Simulation summary

* hexagonal BaSr5O6 [P-62m, No. 189]: DFT-PBEsol heat of formation -2.70 eV per atom
* cubic NiAlSb [F-43m, No. 216]: hybrid DFT (HSE06) mean density of states in a window of roughly ±0.2 eV centred on EF 0.221 states/eV per atom, Fermi velocity averaged over the Fermi surface 7.645 10⁵ m/s, G_VRH 46.70 GPa, isotropic Young's modulus in the Voigt–Reuss–Hill (VRH) scheme 123.4 GPa, elastic stiffness coefficient c11 168.9 GPa, elastic stiffness coefficient c12 88.58 GPa